Relaxed structures from a DFT study of MoCl5 adsorbed on a free monolayer of MoS2, with one top S in 16 missing

They can include metastable forms and reference structures, such as a clean host or a free molecule. Learned potentials proposed many of the starting structures, and made any amorphous part.

A slab (Cl5Mo17S31, net moment 1 μB), relaxed in r2SCAN+rVV10 with the first atom held:
53
Lattice="12.6927 0 0 -6.3464 10.9922 0 0 0 24" pbc="T T F"
S 1.587 0.916 5.052
S 7.893 6.419 5.048
S -3.195 9.198 5.048
S 6.329 9.175 4.996
S 4.747 0.934 5.105
S 7.911 0.933 5.104
S 11.073 0.915 5.052
S -0.015 3.675 5.079
S 3.167 3.672 5.096
S 6.328 3.673 5.105
S 9.492 3.672 5.092
S -1.604 6.426 5.075
S 1.573 6.427 5.079
S 4.764 6.419 5.052
S -0.016 9.187 5.092
S 3.161 9.196 5.052
Mo -0.016 1.814 6.61
Mo 3.151 1.835 6.65
Mo 9.508 1.836 6.647
Mo -1.608 4.591 6.633
Mo 1.574 4.591 6.637
Mo 4.75 4.605 6.65
Mo 7.91 4.603 6.645
Mo -0.016 7.348 6.633
Mo -3.217 7.358 6.602
Mo 3.185 7.358 6.61
Mo 6.328 7.397 6.563
Mo -4.825 10.064 6.563
Mo -1.614 10.091 6.646
Mo 1.581 10.091 6.647
Mo 4.79 10.063 6.565
Mo 6.329 1.847 6.665
S 1.523 0.855 8.165
S 4.732 0.922 8.214
S 7.927 0.924 8.212
S 11.135 0.857 8.162
S -0.018 3.655 8.175
S 3.153 3.68 8.202
S 6.331 3.692 8.214
S 9.507 3.682 8.2
S -1.623 6.438 8.17
S 1.589 6.439 8.175
S 4.785 6.504 8.165
S 7.875 6.504 8.154
S -3.277 9.171 8.154
S -0.018 9.169 8.2
S 3.243 9.171 8.163
Cl 6.296 9.204 10.24
Cl -3.061 7.277 11.315
Cl 6.575 6.382 11.726
Mo 7.732 8.385 11.741
Cl -3.794 10.382 11.685
Cl 7.331 8.64 13.916

A slab (Cl5Mo17S31, net moment 1 μB), relaxed in r2SCAN+rVV10 with the first atom held:
53
Lattice="12.6927 0 0 -6.3464 10.9922 0 0 0 24" pbc="T T F"
S 1.587 0.916 5.052
S 4.766 6.422 5.047
S 7.896 6.422 5.047
S -3.195 9.199 5.049
S 3.164 9.199 5.049
S 6.331 9.177 4.998
S 4.747 0.933 5.1
S 7.915 0.933 5.1
S 11.075 0.916 5.051
S -0.016 3.679 5.079
S 3.166 3.674 5.091
S 6.331 3.674 5.098
S 9.496 3.674 5.091
S -1.603 6.429 5.077
S 1.572 6.428 5.077
S -0.016 9.186 5.091
Mo -0.015 1.817 6.609
Mo 3.153 1.837 6.645
Mo 9.509 1.837 6.645
Mo -1.607 4.594 6.636
Mo 1.576 4.594 6.635
Mo 4.751 4.605 6.642
Mo 7.911 4.605 6.642
Mo -0.015 7.349 6.635
Mo -3.216 7.361 6.605
Mo 3.185 7.361 6.604
Mo 6.331 7.397 6.562
Mo -4.822 10.065 6.566
Mo -1.614 10.092 6.644
Mo 1.583 10.092 6.644
Mo 4.791 10.065 6.566
Mo 6.331 1.846 6.658
S 1.526 0.859 8.163
S 4.734 0.925 8.208
S 7.928 0.925 8.208
S 11.136 0.859 8.162
S -0.015 3.658 8.175
S 3.156 3.683 8.199
S 6.331 3.69 8.205
S 9.506 3.683 8.199
S -1.624 6.441 8.175
S 1.593 6.441 8.175
S 4.782 6.504 8.154
S 7.879 6.503 8.154
S -3.274 9.172 8.162
S -0.016 9.172 8.198
S 3.243 9.172 8.161
Cl 6.328 9.176 10.262
Cl 6.315 5.443 11.299
Cl -4.069 7.574 11.732
Cl 4.016 7.588 11.721
Mo 6.32 7.614 11.874
Cl 6.316 8.168 14.018

A slab (Cl5Mo17S31, net moment 1 μB), relaxed in r2SCAN+rVV10 with the first atom held:
53
Lattice="12.6927 0 0 -6.3464 10.9922 0 0 0 24" pbc="T T F"
S 1.587 0.916 5.052
S 11.077 0.916 5.034
S 4.766 6.422 5.027
S 7.894 6.417 5.026
S -3.195 9.197 5.031
S 3.16 9.197 5.03
S 6.332 9.175 4.977
S 4.742 0.934 5.091
S 7.91 0.931 5.084
S -0.016 3.668 5.065
S 3.166 3.668 5.076
S 6.332 3.67 5.08
S 9.496 3.671 5.072
S -1.601 6.422 5.056
S 1.57 6.425 5.058
S -0.019 9.187 5.075
Mo 6.332 7.396 6.543
Mo 4.79 10.06 6.544
Mo -0.02 1.814 6.605
Mo 3.156 1.839 6.643
Mo 6.329 1.845 6.645
Mo 9.507 1.835 6.625
Mo -1.606 4.588 6.618
Mo 1.574 4.591 6.616
Mo 4.754 4.607 6.62
Mo 7.911 4.603 6.624
Mo -0.017 7.347 6.615
Mo -3.216 7.353 6.581
Mo 3.184 7.358 6.585
Mo -4.823 10.053 6.551
Mo -1.617 10.091 6.631
Mo 1.581 10.09 6.627
S 11.122 0.849 8.138
S 4.787 6.506 8.139
S 7.878 6.502 8.139
S -3.276 9.157 8.135
S 3.244 9.168 8.142
S 1.528 0.848 8.156
S 4.737 0.923 8.203
S 7.927 0.923 8.192
S -0.016 3.659 8.165
S 3.162 3.699 8.174
S 6.331 3.694 8.19
S 9.506 3.679 8.181
S -1.624 6.437 8.154
S 1.59 6.439 8.154
S -0.017 9.168 8.183
Cl 6.576 9.677 10.379
Cl 2.423 2.322 11.143
Cl -0.7 1.638 11.346
Mo 1.258 0.407 11.411
Cl -3.084 10.24 11.362
Cl 1.054 0.082 13.6

A slab (Cl5Mo17S31, net moment 1 μB), relaxed in r2SCAN+rVV10 with the first atom held:
53
Lattice="12.6927 0 0 -6.3464 10.9922 0 0 0 24" pbc="T T F"
S 1.587 0.916 5.052
S 4.766 0.887 5.08
S 7.934 0.882 5.1
S 11.093 0.86 5.118
S -0.009 3.628 5.093
S 3.175 3.644 5.082
S 6.346 3.633 5.1
S 9.511 3.627 5.106
S -1.594 6.374 5.094
S 1.591 6.382 5.092
S 4.778 6.385 5.112
S 7.905 6.38 5.119
S -3.145 9.111 5.052
S 0.012 9.123 5.082
S 3.187 9.14 5.112
S 6.341 9.125 5.165
Mo -0.006 1.795 6.649
Mo 3.171 1.808 6.627
Mo 6.343 1.798 6.649
Mo 1.585 4.546 6.643
Mo -3.18 7.293 6.649
Mo -0.002 7.295 6.644
Mo -1.58 10.037 6.628
Mo -4.699 10.079 6.563
Mo 9.512 1.796 6.666
Mo -1.588 4.547 6.652
Mo 4.753 4.541 6.655
Mo 7.926 4.543 6.666
Mo 3.174 7.296 6.658
Mo 6.333 7.273 6.7
Mo 1.578 10.041 6.655
Mo 4.734 10.044 6.7
S 1.593 0.871 8.179
S 4.748 0.877 8.186
S 7.919 0.881 8.214
S 11.102 0.902 8.221
S 0.001 3.628 8.202
S 3.162 3.62 8.2
S 6.337 3.621 8.214
S 9.52 3.632 8.214
S 4.732 6.349 8.222
S -1.589 6.382 8.203
S 1.579 6.375 8.202
S 7.946 6.367 8.222
S -3.182 9.14 8.179
S -0.015 9.124 8.2
S 3.133 9.119 8.222
Cl 6.219 9.055 8.437
Cl -4.651 10.123 11.446
Cl 6.217 6.956 11.527
Cl 4.384 10.145 11.521
Mo 6.223 9.082 12.221
Cl 6.272 9.113 14.453

A slab (Cl5Mo17S31, net moment 1 μB), relaxed in r2SCAN+rVV10 with the first atom held:
53
Lattice="12.6927 0 0 -6.3464 10.9922 0 0 0 24" pbc="T T F"
S 1.587 0.916 5.052
S 6.328 9.178 5.003
S 4.747 0.936 5.106
S 7.911 0.938 5.105
S 11.07 0.916 5.053
S -0.018 3.68 5.076
S 3.167 3.675 5.094
S 6.329 3.677 5.107
S 9.491 3.677 5.095
S -1.607 6.431 5.077
S 1.571 6.43 5.078
S 4.764 6.423 5.055
S 7.891 6.423 5.053
S -3.198 9.2 5.052
S -0.018 9.191 5.092
S 3.162 9.2 5.054
Mo -0.017 1.816 6.605
Mo 3.15 1.838 6.648
Mo 9.508 1.84 6.648
Mo -1.609 4.595 6.636
Mo 1.574 4.595 6.635
Mo 4.749 4.607 6.65
Mo -3.219 7.362 6.607
Mo -0.018 7.351 6.633
Mo 3.182 7.361 6.609
Mo 6.328 7.4 6.57
Mo -4.825 10.066 6.569
Mo -1.617 10.094 6.648
Mo 1.582 10.096 6.646
Mo 4.789 10.066 6.571
Mo 6.329 1.85 6.666
Mo 7.91 4.608 6.65
S 1.522 0.861 8.163
S 4.73 0.926 8.214
S 7.927 0.927 8.213
S 11.136 0.862 8.163
S -0.016 3.655 8.168
S 3.15 3.684 8.201
S 6.329 3.695 8.215
S 9.509 3.686 8.203
S -1.625 6.443 8.17
S 1.587 6.44 8.176
S 4.78 6.506 8.165
S 7.874 6.509 8.161
S -3.28 9.173 8.162
S -0.015 9.173 8.196
S 3.24 9.174 8.164
Cl -0.393 5.021 11.307
Cl 9.244 5.937 11.348
Cl -1.656 8.592 11.327
Mo -1.501 6.634 12.393
Cl 0.482 7.321 13.351
Cl -2.407 6.274 14.393

A slab (Cl5Mo17S31, net moment 1 μB), relaxed in r2SCAN+rVV10 with the first atom held:
53
Lattice="12.6927 0 0 -6.3464 10.9922 0 0 0 24" pbc="T T F"
S 1.587 0.916 5.052
S 4.752 0.933 5.043
S 7.928 0.933 5.037
S 11.098 0.914 5.049
S -0.005 3.676 5.027
S 3.16 3.672 5.021
S 6.34 3.674 5.018
S 9.524 3.674 5.015
S -1.59 6.44 5.027
S 1.583 6.441 5.029
S 4.726 6.413 4.993
S 7.954 6.415 4.988
S -0.006 9.19 5.044
S -3.192 9.204 5.056
S 3.182 9.202 5.059
S 6.342 9.185 5.103
Mo 6.341 7.277 6.502
Mo -0.006 1.85 6.594
Mo 3.168 1.86 6.598
Mo 6.343 1.855 6.589
Mo 9.514 1.859 6.589
Mo -1.592 4.6 6.577
Mo 1.581 4.601 6.578
Mo 4.746 4.596 6.568
Mo 7.937 4.597 6.562
Mo -0.005 7.347 6.586
Mo -3.179 7.352 6.583
Mo 3.169 7.353 6.589
Mo -4.753 10.117 6.639
Mo -1.591 10.101 6.607
Mo 1.58 10.103 6.605
Mo 4.743 10.117 6.639
S 7.928 0.951 8.15
S -0.006 3.693 8.137
S 3.167 3.7 8.137
S 6.347 3.698 8.122
S 9.511 3.698 8.134
S -1.594 6.43 8.136
S 1.582 6.43 8.139
S 4.771 6.432 8.121
S 7.914 6.431 8.116
S -0.005 9.171 8.15
S 4.76 0.948 8.156
S 1.59 0.973 8.161
S 11.087 0.973 8.16
S -3.162 9.168 8.158
S 3.151 9.175 8.162
Cl 6.342 9.327 8.38
Cl 4.78 3.074 11.339
Cl 0.255 10.846 11.358
Cl -3.442 10.879 11.352
Mo 4.762 0.943 12.013
Cl 4.756 0.953 14.246

A slab (Cl5Mo17S31, net moment 1 μB), relaxed in r2SCAN+rVV10 with the first atom held:
53
Lattice="12.6927 0 0 -6.3464 10.9922 0 0 0 24" pbc="T T F"
S 1.587 0.916 5.052
S 4.744 0.939 5.028
S 7.915 0.942 5.007
S 11.096 0.972 4.984
S -0.005 3.684 5.028
S 3.168 3.684 5.039
S 6.335 3.692 5.031
S 9.505 3.701 5.014
S -1.606 6.438 5.026
S 1.581 6.428 5.024
S -3.201 9.194 5.044
S -0.024 9.179 5.011
S 3.133 9.167 4.982
S 4.776 6.436 5.051
S 7.903 6.442 5.05
S 6.339 9.179 5.094
Mo 4.687 10.133 6.494
Mo -0.007 1.851 6.583
Mo 3.168 1.852 6.598
Mo 6.337 1.853 6.576
Mo 9.51 1.862 6.556
Mo -1.598 4.602 6.577
Mo 1.575 4.603 6.586
Mo 4.754 4.599 6.598
Mo 7.927 4.596 6.591
Mo 3.166 7.349 6.579
Mo 6.345 7.331 6.635
Mo -3.185 7.353 6.595
Mo -0.01 7.351 6.573
Mo -4.748 10.099 6.631
Mo -1.59 10.098 6.584
Mo 1.568 10.093 6.556
S 4.764 0.937 8.143
S 7.931 0.932 8.114
S 11.086 0.924 8.111
S -0.015 3.685 8.138
S 3.161 3.688 8.147
S 6.343 3.671 8.144
S 9.517 3.67 8.13
S -1.587 6.434 8.135
S 1.575 6.439 8.133
S 0.002 9.181 8.129
S 3.168 9.196 8.109
S 1.579 0.956 8.155
S 4.73 6.425 8.152
S 7.947 6.406 8.16
S -3.144 9.181 8.154
Cl 6.457 9.112 8.367
Cl -2.883 5.2 11.359
Cl 6.129 5.476 11.356
Cl -4.479 8.509 11.495
Mo 8.046 6.361 12.09
Cl 8.034 6.262 14.321
